[rev-vdW-DF2] the reaction cyclo[CH(O)CHCHCHCHCH]* → cyclo[CCHCH(O)CHCHCH]* + H* on Ru(0001) (remark: not checked against measurements): energy of reaction with all species adsorbed separately = 0.31 eV
[B2GP-PLYP-D3(BJ)//ωB97X-D3(BJ)] the gas-phase dissociative ionization e⁻ + V(SiH3)3 → V(SiH3)2⁺ (rearranged) + SiH3 + 2 e⁻ (remark: not checked against measurements; spin-contaminated): thermochemical threshold at 0 K = 7.30 eV
[ωB97M-V//PBE0-D3(BJ)] gas-phase reaction BCl2(O2CH) → BHCl2 + CO2 (remark: not checked against measurements): enthalpy of reaction at 298 K = 64.1 kJ/mol, Gibbs free energy change of the reaction at 298 K and 1 bar = 25 kJ/mol, Gibbs free energy change of the reaction at 500 K and 1 bar = -3 kJ/mol, Gibbs free energy change of the reaction at 700 K and 1 bar = -30 kJ/mol
[PBEsol (partly with r²SCAN force constants) + T-matrix and Boltzmann transport] MgO (Fm-3m), As-for-O substitution, neutral, 1 unpaired electron (remark: the same calculation in r2SCAN missed its lab check; leaves out scattering by the defect's spin or reorientation; sensitive to a small gap between the defect's levels): defect concentration nd that lowers κL by 10% at 300 K = 1.1e+19 cm^-3, defect concentration nd that lowers κL by 50% at 300 K = 1.7e+20 cm^-3
[rev-vdW-DF2//r²SCAN+rVV10] clean W(110), reaction Hf(NEtMe)4 → C12H31HfN4* + H* (by C-H scission; Hf(NEtMe)4 = tetrakis(ethylmethylamido)hafnium) at a full inhibitor layer of aniline (bound by aniline → C6H6N* + ½ H2; 2.0 per nm²), 1.48 nm² cell (remark: not checked against measurements; an unconfirmed saddle): transition-state level, with the zero of energy at the separated reactants = -0.44 eV, Ea from the adsorbed state = 0.54 eV, ΔETS, inhibited minus uninhibited surface, each at its best site = 2.38 eV
[r²SCAN+rVV10] amorphous SiO2 with 4.1 OH per nm², reaction hexyne → C6H10(HO)* (in which the surface's Si-O bond parts, with what it took from the surface in brackets; hexyne = 3-hexyne), 1.45 nm² cell (remark: one patch of a glass that a learned potential made; the slab has a lower form): QTAIM charge of the reacting Si atom at the transition state = 3.30 e, QTAIM charge of the reacting O atom at the transition state = -1.28 e
[RPBE] HCl adsorbed on Pt(111), with a quarter layer of O in fcc hollows (2×2), coverage 0.94 per nm², intact (remark: not checked against measurements; at best metastable, as a reacted form is lower in r2SCAN+rVV10): E_slab+ads − E_slab − E_ads,free = -0.06 eV
[HSE06 on r²SCAN geometries] amorphous In-Ga-Zn oxide (In:Ga:Zn = 5:1:3), In atom (bonded to 6 O; to 5 O without the defect; 3.40 Å from the defect) at an O vacancy (charge +2; the missing O was bonded to 3 In and 1 Zn; nearest metals In at 2.3 Å, In at 2.7 Å, Zn at 2.7 Å, In at 2.8 Å and In at 3.4 Å) (remark: such values missed their lab check, which had only other elements; a learned potential made the glass; includes a lasting rearrangement of the glass): ¹¹⁵In quadrupolar coupling constant C_Q = -342 MHz